Computed values

amorphous In-Ga-Zn oxide (In:Ga:Zn = 2:3:1), O atom (neighbours Ga at 1.85 Å (which has 4 O), Zn at 1.92 Å (4 O), In at 2.08 Å (4 O); 3.16 Å from the defect) at an O vacancy holding one H (charge 0; as H on metal; the missing O was bonded to 1 In and 2 Ga; nearest metals Ga at 1.9 Å, In at 1.9 Å, Ga at 2.1 Å, Ga at 3.1 Å and Ga at 3.6 Å) by HSE06 on r2SCAN geometries (remark: not checked against measurements; a learned potential made the glass; this form is never the stable one in HSE06) -> oxygen-17 isotropic hyperfine coupling (HFC) -59.5 MHz, smallest-magnitude principal component of the oxygen-17 hyperfine interaction -50.6 MHz, intermediate-magnitude principal component of the oxygen-17 hyperfine interaction -50.9 MHz, principal ¹⁷O hyperfine coupling constant of largest magnitude -76.9 MHz
amorphous In2O3, O atom (neighbours In at 2.14 Å (which has 5 O), In at 2.14 Å (5 O), In at 2.22 Å (5 O); 2.38 Å from the defect) at an O vacancy (charge +1; the missing O was bonded to 4 In; nearest metals In at 1.9 Å, In at 2.2 Å, In at 2.2 Å, In at 2.7 Å and In at 4.0 Å) by r2SCAN meta-GGA (remark: not checked against measurements; a learned potential made the glass; it may ionize in a larger cell; this form is never the stable one in HSE06) -> oxygen-17 isotropic hyperfine coupling (HFC) -27.8 MHz, smallest-magnitude principal component of the oxygen-17 hyperfine interaction -19.7 MHz, intermediate-magnitude principal component of the oxygen-17 hyperfine interaction -20.0 MHz, principal ¹⁷O hyperfine coupling constant of largest magnitude -43.6 MHz
amorphous In-Ga-Zn oxide (In:Ga:Zn = 1:1:2), O atom (neighbours Ga at 1.88 Å (which has 4 O), Zn at 2.00 Å (4 O), In at 2.10 Å (4 O), Zn at 2.21 Å (5 O); 3.78 Å from the defect) at an O vacancy (charge +1; the missing O was bonded to 2 In and 2 Zn; nearest metals In at 2.0 Å, Zn at 2.0 Å, In at 2.5 Å, Zn at 2.6 Å and Zn at 3.5 Å) by HSE06 on r2SCAN geometries (remark: not checked against measurements; a learned potential made the glass; this form is never the stable one in HSE06) -> oxygen-17 isotropic hyperfine coupling (HFC) -29.4 MHz, smallest-magnitude principal component of the oxygen-17 hyperfine interaction -20.9 MHz, intermediate-magnitude principal component of the oxygen-17 hyperfine interaction -21.2 MHz, principal ¹⁷O hyperfine coupling constant of largest magnitude -46.0 MHz
amorphous oxide of In and Zn in the atomic ratio 1:2, O atom (neighbours Zn at 1.95 Å (which has 4 O), Zn at 1.96 Å (4 O), Zn at 2.06 Å (5 O), In at 2.08 Å (3 O); 4.86 Å from the defect) at an O vacancy holding one H (charge 0; as H on metal; the missing O was bonded to 3 Zn; nearest metals Zn at 1.6 Å, Zn at 1.7 Å, Zn at 2.8 Å, Zn at 3.1 Å and In at 3.2 Å) by r2SCAN meta-GGA (remark: not checked against measurements; a learned potential made the glass; this form is never the stable one in HSE06) -> oxygen-17 isotropic hyperfine coupling (HFC) -33.9 MHz, smallest-magnitude principal component of the oxygen-17 hyperfine interaction -20.2 MHz, intermediate-magnitude principal component of the oxygen-17 hyperfine interaction -20.5 MHz, principal ¹⁷O hyperfine coupling constant of largest magnitude -60.9 MHz
amorphous In-Ga oxide (In:Ga = 1:2), O atom (neighbours Ga at 1.94 Å (which has 6 O), Ga at 1.98 Å (5 O), Ga at 2.12 Å (4 O), In at 2.20 Å (6 O); 3.1 Å from the defect) at an O vacancy (charge +1; the missing O was bonded to 2 In and 1 Ga; nearest metals Ga at 1.9 Å, In at 2.7 Å, Ga at 3.0 Å, Ga at 3.2 Å and In at 3.2 Å) by LAK on r2SCAN geometries (remark: not checked against measurements; a learned potential made the glass; it may ionize in a larger cell; this form is never the stable one in HSE06) -> oxygen-17 isotropic hyperfine coupling (HFC) -63.1 MHz, smallest-magnitude principal component of the oxygen-17 hyperfine interaction -52.4 MHz, intermediate-magnitude principal component of the oxygen-17 hyperfine interaction -52.7 MHz, principal ¹⁷O hyperfine coupling constant of largest magnitude -84.1 MHz
glassy InGaZnO4, O atom (neighbours Ga at 1.81 Å (which has 3 O), Zn at 1.99 Å (4 O), In at 2.16 Å (6 O); 1.86 Å from the defect) at an O vacancy (charge +1; the missing O was bonded to 2 Ga and 1 Zn; nearest metals Ga at 1.7 Å, Ga at 1.8 Å, Zn at 2.0 Å, In at 3.7 Å and Zn at 3.8 Å) by r2SCAN meta-GGA (remark: not checked against measurements; a learned potential made the glass; this form is never the stable one in HSE06) -> oxygen-17 isotropic hyperfine coupling (HFC) -105 MHz, smallest-magnitude principal component of the oxygen-17 hyperfine interaction -88.0 MHz, intermediate-magnitude principal component of the oxygen-17 hyperfine interaction -89.0 MHz, principal ¹⁷O hyperfine coupling constant of largest magnitude -138 MHz
amorphous 1:2:1 indium-gallium-zinc oxide, O atom (neighbours Ga at 1.86 Å (which has 3 O), Ga at 1.99 Å (6 O), In at 2.11 Å (6 O), In at 2.57 Å (5 O); 2.87 Å from the defect) at an O vacancy holding one H (charge 0; as H on metal; the missing O was bonded to 2 Ga and 1 Zn; nearest metals Ga at 1.6 Å, Zn at 2.1 Å, Ga at 2.3 Å, Ga at 3.1 Å and Zn at 3.1 Å) by HSE06 on r2SCAN geometries (remark: not checked against measurements; a learned potential made the glass; this form is never the stable one in HSE06) -> oxygen-17 isotropic hyperfine coupling (HFC) -38.7 MHz, smallest-magnitude principal component of the oxygen-17 hyperfine interaction -27.1 MHz, intermediate-magnitude principal component of the oxygen-17 hyperfine interaction -27.2 MHz, principal ¹⁷O hyperfine coupling constant of largest magnitude -61.8 MHz
amorphous In-Ga-Zn oxide (In:Ga:Zn = 1:3:6), O atom (neighbours Zn at 1.88 Å (which has 4 O), Zn at 1.91 Å (4 O), In at 2.13 Å (5 O); 2.81 Å from the defect) at an O vacancy (charge +1; the missing O was bonded to 1 Ga and 3 Zn; nearest metals Zn at 1.8 Å, Zn at 2.1 Å, Zn at 2.3 Å, Ga at 2.7 Å and Zn at 2.9 Å) by r2SCAN meta-GGA (remark: not checked against measurements; a learned potential made the glass; this form is never the stable one in HSE06) -> oxygen-17 isotropic hyperfine coupling (HFC) -51.8 MHz, smallest-magnitude principal component of the oxygen-17 hyperfine interaction -42.4 MHz, intermediate-magnitude principal component of the oxygen-17 hyperfine interaction -42.7 MHz, principal ¹⁷O hyperfine coupling constant of largest magnitude -70.4 MHz